## Mg3Zn2S3Se2 (R3m), -0.75% uniaxial strain along [1-100]
DFT (PBEsol) results
mean transverse strain: 0.249 %